Calculated properties

| crystal | symmetry | system | functional | remark | result |
|---|---|---|---|---|---|
| triclinic La6 O12 Sn1 | P$\bar{1}$ | - | r²SCAN | - | Sn–O nearest-neighbor distance 2.09 angstrom; La–O nearest-neighbor distance 2.33 angstrom; O–O nearest-neighbor distance 2.42 angstrom |
| HfZrO$_4$ (HZO) | P2$_1$ | N at the O position (N$_{O}$), Wyckoff position 2a (0.43, 0.14, 0.37) | r2SCAN with HSE06 band edges | further charges may be stable | (0/+2) charge transition level above the VBM 1.67 eV; (0/+2) charge transition level below the CBM 4.03 eV |
| orthorhombic Ba3 Ge2 Sr1 | Ibam | - | HSE06 + SOC | - | b-axis Seebeck coefficient α$_b$ (undoped, T = 300 K) 15 μV K⁻¹ |
| rhombohedral Bi1 Ca2 O6 Zr1 | R3 | - | r²SCAN | - | mean Ca Bader volume 12.1 Å³; mean Bi Bader volume 15.8 Å³; mean Zr Bader volume 10.4 Å³; mean O Bader volume 15.1 Å³ |
| monoclinic wolframite scandium niobate | - | Nb-on-Sc antisite (Nb$_{Sc}$), in the growth regime where the defect forms most readily | r2SCAN with HSE06 band edges | - | formation energy with the Fermi level at midgap -2.40 eV |
| monoclinic Nb2 S3 | P2$_1$/m | - | r²SCAN | - | dω/dP of the highest-frequency phonon 2.2 cm-1/GPa; mode Grüneisen parameter γ(ω$_{max}$) 0.45 |
| CaLaAu2Sb2 | P63/mmc | 197Au Mössbauer spectrum | r2SCAN+rVV10 | - | quadrupolar splitting for Au 1.88 mm/s; Au-site V$_{zz}$ 17.8 ×10²¹ V/m²; quadrupole asymmetry parameter for gold 0.00 |
| As$_{46}$Te$_{54}$ glass | - | - | r²SCAN | - | static relative permittivity 20.262 |
| tetragonal CuAlSe$_2$(110) covered by cubic SiGe(110) | - | - | r2SCAN+rVV10 with dielectric-dependent hybrid r2SCAN band edges | not checked against measurements | conduction band offset E$_c$(SiGe) − E$_c$(CuAlSe$_2$) -0.40 eV |
| rhombohedral Ir2 La4 Te1 | R$\bar{3}$m | Mössbauer signal from 193Ir nuclei | r2SCAN+rVV10 | - | quadrupolar splitting for Ir -0.73 mm/s; Ir-site V$_{zz}$ -4.72 ×10²¹ V/m²; quadrupole asymmetry parameter for iridium 0.00 |
| trigonal LiBaPO$_4$ (lithium barium phosphate) | P31c | at 300 kelvin | r²SCAN | - | 4ph percentage of the scattering rate of heat-carrying modes 17; percentage of lattice thermal conductivity from wave-like tunnelling 38 |
| tetragonal Os1 Sc2 Tl1 | P4/mmm | - | r²SCAN | - | magnitude of C$_Q$(Os) 432 MHz; highest nuclear quadrupole resonance frequency of osmium 216 MHz |
| tetragonal Al2 Au1 Ti3 | P4/mmm | - | r²SCAN | - | Au-site V$_{zz}$ -20.6 ×10²¹ V/m²; quadrupole asymmetry parameter for gold 0.00; magnitude of C$_Q$(Au) 273 MHz; highest nuclear quadrupole resonance frequency of gold 137 MHz |
| tetragonal Ga2 Ir2 Mn1 Ni1 Ti2 | P$\bar{4}$m2 | - | r2SCAN + SOC | - | orbital moment of Ti for c-axis magnetisation -0.008 μB; orbital moment of Mn for c-axis magnetisation 0.056 μB; orbital moment of Ni for c-axis magnetisation 0.028 μB; μ$_{orb}$ of Ti (spins ∥ a) -0.019 μB; μ$_{orb}$ of Mn (spins ∥ a) 0.029 μB |
| tetragonal Cr1 Ni7 | P4/mmm | - | r²SCAN | - | lowest plasmon energy 11.23 eV |
| tetragonal Be2 Cu1 Ga1 Se4 | I$\bar{4}$2m | - | GW (G0W0 from r2SCAN) | - | calculated smallest valence-to-conduction band separation at the same k-point 3.09 eV; calculated band gap with SOC 3.03 eV; calculated direct band gap with SOC 3.03 eV |
| orthorhombic Al1 Au1 Ca2 | Amm2 | - | r²SCAN | - | Au-site V$_{zz}$ -22.8 ×10²¹ V/m²; quadrupole asymmetry parameter for gold 0.64; magnitude of C$_Q$(Au) 301 MHz; highest nuclear quadrupole resonance frequency of gold 161 MHz |
| tetragonal SmSF(001) covered by cubic PbTe(110) | - | - | r2SCAN+rVV10 with HSE06 band edges | 4f levels left out; this method missed its lab check | conduction band offset E$_c$(PbTe) − E$_c$(SmSF) 0.29 eV |
| amorphous Al0.9B0.1O1.5 on Si | - | - | r²SCAN | a learned potential made the glass; this method failed its lab check | dielectric film density 2.873 g/cm3; optical dielectric constant of the insulator 2.635 |
| Ba2Ce2O5 | C2/m | - | HSE | - | calculated bandgap 2.1 eV |
| rhombohedral Bi6 O12 Te1 | R$\bar{3}$ | - | r²SCAN | - | polaron mass for holes 4.5 m_e |
| cubic Cu1 Fe4 Mn1 O8 | F$\bar{4}$3m | - | r2SCAN+U | - | magnitude of C$_Q$(Mn) 1.62 MHz; highest nuclear quadrupole resonance frequency of manganese 0.485 MHz; Fe-site V$_{zz}$ -2.14 ×10²¹ V/m²; quadrupole asymmetry parameter for iron 0.64 |
| orthorhombic Ba1 Cl1 O2 Sb1 | Cmcm | Sb-on-Ba antisite (Sb$_{Ba}$) | r2SCAN with HSE06 band edges | further charges may be stable | (−1/+1) charge transition level above the VBM 2.89 eV; (−1/+1) charge transition level below the CBM 1.09 eV |
| Y4CoPt3 | Pmm2 | - | r²SCAN | - | Co-site V$_{zz}$ 1.05 ×10²¹ V/m²; quadrupole asymmetry parameter for cobalt 0.24; magnitude of C$_Q$(Co) 10.7 MHz; highest nuclear quadrupole resonance frequency of cobalt 2.28 MHz |